Calculated properties

transition-state theory on rev-vdW-DF2//r2SCAN+rVV10 run on Si(110) surface with each topmost Si atom bonded to one H atom, etch step (*Si)(*SiH)2Si• + NF3(g) → (*Si)(*SiH)2SiF + NF2(g) (the dangling bond taking F from NF3), simulation box with 1.25 nm² in-plane area (remark: r2SCAN+rVV10 missed its lab check on barriers; semilocal DFT tends to lower or remove radicals' barriers) finished: log10 of the forward rate per vacant site (s⁻¹) from the gas at a reactant partial pressure of 1 Torr and 25 °C = 4.5, log10 of the forward rate per vacant site (s⁻¹) from the gas at a reactant partial pressure of 1 Torr and 250 °C = 3.9, log10 of the forward rate per vacant site (s⁻¹) from the gas at a reactant partial pressure of 1 Torr and 600 °C = 3.9
ωB97M-V/C-PCM//B3LYP-D4 run on breaking of the germanium–germanium bond in Ge(GeH3)(OH)2-GeH3 (a molecular model of germanium) by the HF2⁻ anion with the NH4⁺ cation in water, with 3 extra waters treated explicitly, 1 mol L⁻¹ preassembled etchant, direct pathway involving no adduct (remark: this method missed its lab check) finished: ΔG of the intermediate vs. separated reactants (bond broken, new group bound to the center, 25 °C) = 110.0 kJ mol⁻¹
DD-PBE0 on HSE06 geometries run on monoclinic zirconia (#14), Nb-for-Zr substitution, charge 0, spin 1/2, about C1 symmetry, nucleus: Zr with 7 O at 2.05 to 2.28 Å, 3.43 Å from the atom with the most spin (remark: hardly checked against measurements for such a metal; the isotropic part lacks core polarization) finished: Zr-91 spin-dipolar hyperfine constant A_dip (A∥ = A_iso + 2A_dip) = -0.59 MHz
ωB97M-V/SMD//B3LYP-D4 with 12 explicit outer waters run on aqueous [CeF3(OH)(H2O)3], pentagonal bipyramidal, singlet finished: total outer-water charge (IAO) = 0.20 e
DFT-PBEsol run on H2S/zb-ZnS(110) (one molecule per top-layer Zn, 1/3 dissociated into SH and H), band of the S-H stretch of hydrogen-bonded SH2 bonded to Zn (the higher in wavenumber of 2 such; one mode per cell) at the reacting site after the step S-H* + MoO2Cl2 → S-MoO2Cl* + HCl, computational cell 1.2 nm² in area (remark: the product may have lower forms) finished: average length of the bonds undergoing the stretching vibration = 1.391 Å
r2SCAN+rVV10 run on AlN(0001) with every outermost Al singly capped (OH:H2O = 3:1), after adsorptive uptake of 8.0 HCl nm⁻², periodic surface cell, 1.00 nm² in area (remark: a rebuilt layer, which a real surface needn't reach; from a provisional projection; the polar slab has an unscreened field; the starting surface has a lower form) finished: mean ICOHP for Cl-Al pairs where the added Cl binds to 1 Al = -6.95 eV, avg. Cl-Al bond order from ICOBI, added Cl on 1 Al = 0.79
rev-vdW-DF2 run on the reaction Ru(CH2CHCH2)2(cod)* → Ru(cyclo[CCH2CH2CHCHCH2CH2CH])(CH2CHCH2)2* + H* on Ru(0001) precovered with 7.5 NH per nm², 1.59 nm² cell, cod: 1,5-cyclooctadiene (remark: the layer has a lower arrangement that the search missed) finished: breaking C-H bond distance at the TS = 1.81 Å, magnitude of the TS imaginary frequency with the slab atoms held fixed = 716 cm^-1, transition-state net Bader charge of the adsorbate = -0.34 e, ZPE correction to the forward barrier = -0.26 eV
RPBE//r2SCAN+rVV10 run on a-Si3N4 with coverages of 4.3 nm⁻² for F and 4.3 nm⁻² for NH, etch step (*N)2(*NH)SiF + HF(g) + H2O(g) → (*N)2SiF2···*NH2 + H2O(g) (HF adding across the Si-N back bond (to *NH), with H2O as the proton's relay), reacting Si with initial Si–F 1.59 Å and Si–N 1.69, 1.80 and 1.84 Å, 1.16 nm² supercell (remark: not checked against measurements; its edge-sharing tetrahedra may be unusually reactive; one patch of a glass that a learned potential made; one site of one small amorphous model; other bonds change too; the surface is metastable, as it has a lower form) finished: energy of reaction for infinitely separated reactants and products = -2.61 eV
DFT-PBEsol run on polar Pca2₁ HfO2 with cation-site Sc and anion-site H fractions of 6.25% and 3.12% respectively, no applied stress, one SQS realization with cell contents Hf30Sc2O62H2 finished: one third of the trace of the static dielectric tensor at fixed strain = 21.9, long-axis (a) static dielectric constant, strain-clamped = 19.5, ε22^S (static) = 23.6, static dielectric tensor component ε33 at fixed strain, with 3 along the polar axis c = 22.5
DFT-HSE06 run on 4H-silicon carbide (#186), Mg-for-Si substitution adjacent to a native C interstitial, 4H, Si(k) site, q = -1, S = 1/2, approx. Cs symmetry finished: spin population summed over all C atoms = 0.77 electrons, spin population summed over all Mg atoms = 0.00 electrons, spin population summed over all Si atoms = 0.23 electrons
r2SCAN+rVV10 run on SiO2(101) (α-cristobalite, single SiOH: 4.9 nm⁻²), O atom (in C12H21O5Ti; bonded to C and Ti; accepting an H bond from O; one of 2 alike) of the adsorbed product of the step O-Ti(C5Me5)(OMe)2* + O3 → O-Ti(OMe)2(C5Me5O3)* (earlier: Ti(C5Me5)(OMe)3 binds at O-H and loses OMe as MeOH), adsorbed at a surface density of 0.61 × 10¹⁴ per cm² (remark: the product may have lower forms) finished: r(O-C) = 1.41 Å, r(O-Ti) = 1.83 Å, d(H···A) of the H-bond accepted from O = 1.69 Å, height relative to the topmost heavy atom of the surface before adsorption = 1.6 Å
DFT-r2SCAN run on θ-CuAl2(001)/WC-type TaN(0001) coincidence interface with Al and N terminations respectively, Cl on an Al site, 1 solute per 1.08 nm², 3:15 surface unit cell match, twist angle 15°, TaN strain 0.1% and -3.7% (remark: not checked against measurements; an idealized interface, with no sites tried inside the TaN; may depend strongly on the coverage; a lower, rearranged form isn't counted; the conductor would break within itself first; the fracture surfaces are metastable) finished: EFS^seg, bulk CuAl2 substitutional site to CuAl2 fracture surface (negative if bound) = -3.73 eV
HSE06-D3(BJ)//r2SCAN+rVV10 run on m-ZrO2(-111), clean surface, reaction Zr(CF3COO)4* + 4 H* (on O) → Zr vacancy holding 4 H + Zr(CF3COO)4(g) at a top Zr atom (originally bonded to 6 O), periodic surface cell, 1.33 nm² in area (remark: not checked against measurements; a state may be metastable) finished: energy cost of releasing the etch product from the surface into the gas phase = 6.68 eV
DFT-r2SCAN run on rutile GeO2 (P42/mnm) with H on 1.04% of the O sites (7.5×10²⁰ cm⁻³), periodic array of neutral dopants, at the undoped r2SCAN lattice (remark: the same calculation in HSE06 missed its lab check) finished: [m_opt(SOC) − m_opt(no SOC)]/m_opt(no SOC) for the rigid-band pristine host with the same number of electrons = 0.0 %
ωB97M-V//r2SCAN+rVV10 run on AlOF in the amorphous phase, ligand transfer F* + SiCl3(CH3) → Cl* + SiFCl2(CH3), which hands Cl to a top Al atom (originally bonded to 4 F and 2 O), periodic surface cell, 1.39 nm² in area (remark: not checked against measurements; one site of one small amorphous model; the starting site has a lower form) finished: initial-state adsorption energy E_ads (negative values indicate binding) = -0.68 eV, reaction energy at infinite separation of both reactants and products = -0.22 eV, reaction energy before product desorption, relative to the separated reactants = -1.06 eV, desorption energy of the volatile product = 0.84 eV
DFT-r2SCAN run on amorphous In-Ga-Zn oxide (In:Ga:Zn = 1:3:6), Zn atom (bonded to 4 O; 3.87 Å from the defect) at an O vacancy (charge +2; the missing O was bonded to 1 Ga and 3 Zn; nearest metals Zn at 2.3 Å, Zn at 2.5 Å, Zn at 2.6 Å, Ga at 2.8 Å and Zn at 3.2 Å) (remark: such values missed their lab check; a learned potential made the glass; includes a lasting rearrangement of the glass) finished: C_Q (e²qQ/h) of ⁶⁷Zn = -18.8 MHz, quadrupolar asymmetry parameter ηQ = 0.88